[harmonic transition-state theory on r2SCAN+rVV10//rev-vdW-DF2] bond-breaking step CH3OH* → CH2OH* + hydrogen adatom on ruthenium (0001) with a preadsorbed CH3 density of 5.9 nm⁻², slab area 1.02 × 10⁻¹⁴ cm² per cell (remark: the same calculation in rev-vdW-DF2 missed its lab check on clean surfaces' barriers; any barrier to entering the layer is left out): log10(sr) at 300 °C, with sr the reactive sticking coefficient without blocking by the layer = -4.9
[r2SCAN meta-GGA] W (space group Pm-3n), C_i, most favorable position, C 5-fold coordinated by W: QTAIM atomic charge q(C) = -1.50 e, C Bader volume = 9.0 Å3
[optB86b-vdW on r2SCAN geometries] HfC (space group Fm-3m), Mn incorporated on the C sublattice, Δμ_i ≤ 0 and vacancy E_f ≥ 0 as the only bounds on the rich limits, no limits from other compounds (remark: not checked against measurements): defect formation energy of dissolved Mn, Hf-rich chemical potentials, bulk Mn reference = 5.04 eV, defect formation energy of dissolved Mn, C-rich chemical potentials, bulk Mn reference = 6.46 eV
[B3LYP-D4/C-PCM] third transition state in the aqueous cleavage of the Si-N bond of SiCl(OH)2-NHSiH3 (a cluster model of nitride with leftover Cl) by HF2⁻ with NH4⁺, 3 further explicit waters, etchant at 1 mol/L, its parts already together, associative path; at this point: Si-N breaks: length of the Si–N bond to the leaving group = 2.421 angstrom, imaginary-mode frequency νi (magnitude) = 172 cm-1
[rev-vdW-DF2] bare Ir(111), ordered monolayer of the sulfonic acid C12H26O3S (R-SO3H → RSO3* + ½ H2, R = dodecyl) (remark: not checked against measurements; a thicker slab probably binds a little more strongly; a small difference, which magnifies errors): grafting energy per additional molecule between grafting densities of 3.93 and 4.49 nm⁻² (negative = favourable) = -1.6 eV, grafting energy per additional molecule between grafting densities of 4.49 and 5.24 nm⁻² (negative = favourable) = -0.6 eV
[DD-r2SCAN] zinc-blende AlAs (space group F-43m), Al on As's site, net spin 0 μB at charge +4 and 1 μB at charge +3 (remark: one charge is never the lowest (negative U)): mass-weighted structural difference ΔQ = (Σ mi ΔR_i²)^½ between charge states +4 and +3 = 3.39 amu^½ Å, largest atom displacement on changing charge state, +4/+3 = 0.44 angstrom
[r2SCAN+rVV10 on rescaled PBEsol geometries] TiN (space group Fm-3m), close-packed B-type step (triangular microfacet) on the Ti-terminated (111) surface, no reconstruction, monolayer-high (remark: this method missed its lab check; run without spin, though a magnetic state lies lower; the unreconstructed terrace may be unstable against steps): formation energy per unit step length extrapolated to the non-interacting step limit from terrace widths between 6.0 and 13.8 Å = -224.8 meV/Å
[harmonic transition-state theory on rev-vdW-DF2] the reaction SiI3OCH(CH2N(CH3)2)(CH3)* → SiI2OCH(CH2N(CH3)2)(CH3)* + I* on Ni/Si-terminated NiSi(010) (axes b < a < c) (remark: this method missed its lab check on barriers; it probably has a faster way to split): log10 of the reactive sticking probability at 300 °C = 0.0
[r2SCAN with half a core hole] amorphous 1:4:1 indium-gallium-zinc oxide, O atom (neighbours Ga at 1.82 Å (which has 4 O), Ga at 1.85 Å (4 O), Zn at 2.02 Å (5 O)), defect-free quenched configuration #6, spectral broadening 1 eV, measured ZnO peak used as the energy calibration standard (remark: such values missed their lab check; a learned potential made the glass): O K-edge onset energy (σ = 0.25 Mb) = 532.59 eV, centre of gravity of the oxygen K-edge X-ray absorption spectrum over 528–548 eV = 539.47 eV, energy of the 1st of 2 peaks in the oxygen K-edge X-ray absorption spectrum = 535.5 eV, hν at the 2nd of 2 O K-edge absorption maxima = 538.3 eV
[r2SCAN with HSE06 band edges + a polaron self-interaction correction] ZnSe, Ba_Zn, growth conditions chosen to minimise the dopant's formation energy, chemical potentials of -3.07 eV (Ba) and 0 eV (Zn) referenced to the elements (remark: not converged with the cell's size; not checked against measurements): ΔEf(q = +1) with the Fermi energy at the VBM = 2.02 eV
[DFT (PBEsol)] a (001) superlattice of anatase TiO2 and GeO2, 2 and 1 cation planes in turn, stress-free, space group C2/c, the ideal anatase cell's axes a ≤ b, single domain at 0 K and fixed strain (remark: the same calculation in r2SCAN+rVV10 missed its lab check): out-of-plane dielectric constant between fields of ±1 MV/cm = 15.9, change in cross-plane polarization from 0 to 1 MV/cm = 1.32 μC cm⁻², dielectric energy density under a field of 1 MV/cm applied normal to the layers = 0.66 J/cm³
[RPBE on rescaled r2SCAN geometries] PtAl2 (space group Fm-3m), free-standing 0.21 nm thick (110) film, 1 atomic layer: Fermi-level DOS per atom = 0.617 states/(eV atom)